{"formula": "HfCp(NMe2)3 adsorbed on α-cristobalite SiO2(101) with 4.9 Si-CH3 per nm²", "case": "non-dissociative adsorption, θ = 0.61 nm⁻²", "xc": "rev-vdW-DF2//r2SCAN+rVV10", "remark": "not checked against measurements", "adsorption energy (negative if bound) [eV]": -0.55}